Compound & Symmetry & System & Theory & Remark & Result \\
\hline
Sc3InAl2N6 & Cm & - & PBEsol & doubtful & orientationally averaged electronic relative permittivity ε$_{r}$,∞ 8.568; long-wavelength index of refraction (isotropic average) 2.927 \\
B3P2As & Imm2 & Sn substituting for As, 1 in 5 & r²SCAN & - & ΔE$_{sub}$ 2.6 eV \\